Calculated properties

Cr1 Ta3 [P4/mmm], (110)-oriented surface, 6.7-Å-thick slab / DFT (r2SCAN) / work function φ: 4.79 eV
Ag2 Pt2 Ta1 [Cm] / r2SCAN+SOC / average DOS within approximately ±0.4 eV of the Fermi level: 0.356 states/eV per atom / mixing energy relative to TaAg4 and TaPt4 in the I4/m structure: -158.0 meV per atom
SrNi6P2 [P4/mmm], neutral Ni interstitial, 36-atom cell / PBEsol+DMFT / max. long-lived d moment (PM state): 0.441 μ_B / maximum instantaneous local moment of a d shell: 1.042 μ_B
Fe2P-type Pt2Ge [P-62m], Pd substituting for Pt (10-fold site), 16.7% Pd / DFT (r2SCAN) (remark: doubtful) / average DOS within approximately ±0.4 eV of the Fermi level: 0.253 states/eV per atom